DFT results

hybrid DFT (HSE06) predicts that Ca2PtAu [Amm2] (+2.4% uniaxial strain along [100]) has a lowest zone-center optical phonon frequency (negative if imaginary) of 65.82 1/cm.